Calculated properties

[r2SCAN] Pb5(PO4)3I in P6_3/m, No. 176: electron effective mass in the ab plane = 0.63 m₀, conduction-band effective mass along c = 0.46 m₀